When Ga substituting for Al (site 2 of 4) in Hf3NbAl8 (Cm) (1 in 24) is calculated with OFR2 (remark: doubtful: it includes the strain energy of another functional's geometry), the substitution energy is 0.05 eV. We ran AM05 on a Cd_Bi center in Pt5InBi (P4/mmm) (1 in 4) and found that its density of states within about 0.4 eV of the Fermi level is 0.504 states/eV per atom.